{"compound": "trigonal Hf2Zr2CN3", "space_group": "P3m1", "method": "PET-OMat-S (machine-learned potential)", "average volume per atom [Å³/atom]": 12.2}
{"compound": "L12 Pt3Sn", "space_group": "Pm-3m", "method": "r2SCAN+SOC", "calculated band-gap energy [eV]": 0.00}
{"compound": "SbN2F5", "space_group": "Immm", "method": "HSE06+D3", "calculated band-gap energy [eV]": 6.34}
{"compound": "rhombohedral CdGe2", "space_group": "R-3m", "method": "PBEsol", "density [g/cm3]": 6.494, "mean nearest-neighbour (NN) spacing [Å]": 2.684, "a-axis lattice constant [Å]": 3.935}